{"formula": "tantalum aluminum germanide Ta4AlGe", "sg": "I422", "xc": "PBEsol", "average DOS within approximately ±0.2 eV of the Fermi level [states/eV per atom]": 0.605, "G_VRH [GPa]": 112.5, "E_Hill [GPa]": 285.0, "elastic stiffness constant C11 [GPa]": 314.7, "elastic stiffness constant C12 [GPa]": 170.1, "elastic stiffness constant C13 [GPa]": 129.7}